Sr2DyNbO6 in P21/c
functional: DFT-HSE06
remark: 4f levels left out
theoretical direct band gap: 4.92 eV

Ho₆BiSbO₆ in Cm
functional: DFT-r2SCAN
remark: 4f levels left out
theoretical direct band gap: 0.98 eV

Sn₂(BF₄)F₃ in C2/c
functional: DFT-HSE06
theoretical direct band gap: 5.34 eV

Hg₃TiMoO₂F₈ in P2₁
functional: DFT-HSE06
theoretical direct band gap: 3.31 eV

NaLi₂Cu₃Te₃ in Imm2
functional: DFT-HSE06
theoretical direct band gap: 1.82 eV
calculated density: 5.58 g/cm³
E_hull (compound itself excluded from the hull): 37 meV per atom

KMg₂BiTe in I4mm
functional: DFT-HSE06
theoretical direct band gap: 1.99 eV

NaBe4TaO7 in F-43m
functional: DFT-HSE06
theoretical direct band gap: 5.81 eV

MgAl₂HfN₄ in R-3m
functional: DFT-HSE06
theoretical direct band gap: 3.09 eV

YBO₃ in R-3c
functional: DFT-HSE06
theoretical direct band gap: 7.05 eV

Li₂AuVS₄ in P-42m
functional: DFT-HSE06
theoretical direct band gap: 2.35 eV

KCu₂NbSe₄ in Ama2
functional: DFT-HSE06
theoretical direct band gap: 2.25 eV

CaAu₂O₄ in I4₁/a
functional: DFT-HSE06
theoretical direct band gap: 3.35 eV

LuAlC in P-3m1
functional: DFT-r2SCAN
theoretical direct band gap: 0.86 eV

LiBaBi in P63/mmc
functional: DFT-HSE06
theoretical direct band gap: 1.15 eV

Na₃Sm₂(BO₃)₃ in Amm2
functional: DFT-HSE06
remark: 4f levels left out
theoretical direct band gap: 5.55 eV

LuTiO₃Cl in C2/m
functional: DFT-HSE06
theoretical direct band gap: 4.83 eV

CsHgScSe₃ in Cmcm
functional: DFT-r2SCAN
theoretical direct band gap: 1.76 eV

CaO₂ in C2/c
functional: DFT-r2SCAN
theoretical direct band gap: 4.22 eV

CuMo3Te3I in P-1
functional: DFT-HSE06
theoretical direct band gap: 1.53 eV

Mg₂NF in I4₁/amd
functional: DFT-HSE06
theoretical direct band gap: 3.75 eV

Cu₂InCrSe₄ in Pm
functional: DFT-r2SCAN
theoretical direct band gap: 0.51 eV

Cs₂TlBiBr₆ in Fm-3m
functional: DFT-HSE06
theoretical direct band gap: 1.91 eV

LiBa₂AlS₄ in P2₁/m
functional: DFT-HSE06
theoretical direct band gap: 3.31 eV

Sr4Bi2Te3I2 in R-3m
functional: optB86b-vdW
theoretical direct band gap: 0.16 eV